At the vdW-DF-C09 level, the (010) surface of GeSi2C2Sn (space group Cm) (5.1 Å film) shows a workfunction of 4.94 eV.

According to optB88-vdW, monoclinic Sb4SeSTe4 (space group Pm, monoclinic) has an enthalpy of formation of -0.15 eV per atom.

According to PBE, a Se atom occupying a Br lattice site (Se_{Br}) in tetragonal potassium tetrabromoplatinate(II) (space group P4/mmm, tetragonal) (ε_biaxial = +2.4%, strain plane (001) in the ordered-cell basis, Se doping level 6.25%) has a cell parameter a of 7.679 Å, a lattice parameter c of 4.372 Å, an avg. dopant–NN distance of 2.366 Å and a relative variation of the volume per atom of -0.645 %.

Experimentally, InGaO3 (β-Ga2O3 type, C2/m) has a band gap of 3.3 eV (approximate). At the PBE+D3(BJ) level, monoclinic InGaO3 (space group Cm, monoclinic) shows a theoretical max. energy gap near E_F of 1.225 eV and a theoretical energy separation between the highest filled and lowest empty states of 1.225 eV.